compound & space group & case & method & remark & surface energy per unit area [J/m²] \\
\hline
Au$_{6}$HfMg$_{5}$(100) slab & C2/m & 20.9 Å thick layer & HISS & doubtful: it includes the strain energy of another functional's geometry & 0.89 \\